Calculated properties

PBE0 run on Sc2CSe (11-20) surface (#160), 7.6 Å thick film finished: calculated minimum vertical band gap = 2.418 eV
GGA-PBEsol run on ullmannite-type PdSbSe (001) surface, 12.6 Å thick film finished: average nearest-neighbor distance ⟨dNN⟩ = 2.578 angstrom, slab thickness between the outermost nuclei = 11.02 angstrom, shortest nearest-neighbor distance = 2.533 angstrom
HSE06@PBE run on beryllium zinc oxide BeZnO2 (#156), (11-20) surface, 8.9 Å thick film finished: calculated minimum vertical band gap = 4.191 eV
GGA-PBE run on CrSi2-type TaGe2 (0001) surface, 13.5 Å thick film (remark: doubtful: it includes the strain energy of another functional's geometry) finished: specific surface energy = 1.66 J/m²
HSE06@PBE run on Hf2GeSiO8 (I-4), neutral Ge-on-Hf antisite (site 2 of 2), 24-atom cell finished: calculated max. energy gap near EF = 3.843 eV, calculated HOMO-LUMO gap = 3.843 eV
MACE-MPA-0 (machine-learned potential) run on ZnSiN2 (#156) finished: formation energy = -0.54 eV atom⁻¹
HSE06@PBE run on zincblende SiC (110) surface, 6.2 Å layer with hydrogen surface passivation finished: calculated minimum vertical band gap = 3.437 eV [measured: bulk SiC (3C, F-43m): smallest direct gap 6.0 eV (298 K)]
PBE+D3 run on C, N substituting for C in a sheet, 1 in 32 (remark: doubtful) finished: work function Φ = 3.39 eV